Simulation summary

We ran DFT-r2SCAN on a neutral N-site vacancy (V_N) in monoclinic Ba2Fe2Ge2N (C2/m) (N-rich chemical potentials) and found that its defect formation energy is 2.3 eV.
We ran DFT-r2SCAN on tetragonal Pd2AgAl (P4/mmm) and found that its net moment is 0.0 μB per atom.